DFT results

DFT (PBEsol) predicts that CsScTe₂ [R3̄m, No. 166] has a hole mass (harmonic mean over directions) of 0.275 m_e. DFT-LDA gives Sr2Ag2Bi2Se3S3 [Pm] (1 + 1 superlattice) (remark: doubtful) a hole mass (harmonic mean over directions) of 1.193 m_e. DFT (PBEsol) predicts that Sc₃InSe₃S₃ [R3, No. 146] (superlattice with 2/2 periodicity) has a hole mass (harmonic mean over directions) of 0.469 m_e. GLLB-SC gives BaCaZn₂Bi₂H₂ [Pm, No. 6] (superlattice with 1/1 periodicity) a hole mass (harmonic mean over directions) of 0.068 m_e. hybrid DFT (HSE06) gives RbKAgP [Ama2, No. 40] (remark: doubtful: two programs disagree under PBEsol) a hole mass (harmonic mean over directions) of 2.068 m_e. SG4 predicts that MgGeAs2 [I-42d] has a hole mass (harmonic mean over directions) of 0.135 m_e. hybrid DFT (HSE06) predicts that SrMg2AsP [Cmmm] (1 + 1 superlattice) (remark: doubtful) has a hole mass (harmonic mean over directions) of 0.472 m_e. DFT (r2SCAN) gives BeCu₂SiS₄ [Amm2, No. 38] a hole mass (harmonic mean over directions) of 0.610 m_e. DFT (r2SCAN) predicts that post-perovskite MgGeO₃ has a hole mass (harmonic mean over directions) of 1.664 m_e. WC gives Sc₂InAlN₄ [Pm, No. 6] (remark: doubtful) a hole mass (harmonic mean over directions) of 1.068 m_e. TPSS gives α-CuGaO₂ (remark: doubtful) a hole mass (harmonic mean over directions) of 1.847 m_e. DFT (r2SCAN) gives NaLiSc2S4 [P3m1] (2 + 2 superlattice) a hole mass (harmonic mean over directions) of 0.544 m_e and a median energy of the optical transitions of 5.511 eV.